First-principles data

Task: estimate the r2SCAN meta-GGA result for Fe₂Sn₃ in P4̄c2, #116.
Answer: calculated band-gap energy 0.0 eV

Task: estimate the HSE06 hybrid DFT result for Nb4Rh5Bi5 in I-4.
Answer: calculated band-gap energy 1.2 eV

Task: estimate the HSE06 hybrid DFT result for K₂UZrS₄ in P2/m, #10.
Answer: calculated band-gap energy 0.0 eV

Task: estimate the HSE06 hybrid DFT result for RbK3Cr2O8 in P-3m1.
Answer: calculated band-gap energy 4.5 eV

Q: What does r2SCAN meta-GGA give for MgPd₇Pt₄ in P1̄, #2?
A: The calculated band-gap energy is 0.0 eV.

Q: What does HSE06 hybrid DFT give for AgTe₂F₁₁ in Ima2, #46?
A: The calculated band-gap energy is 2.7 eV.

Task: estimate the r2SCAN meta-GGA result for K2InPu3O12 in C2.
Answer: calculated band-gap energy 0.8 eV

Q: What does HSE06 hybrid DFT give for BaLaMnSnO₆ in Cm, #8?
A: The calculated band-gap energy is 2.1 eV.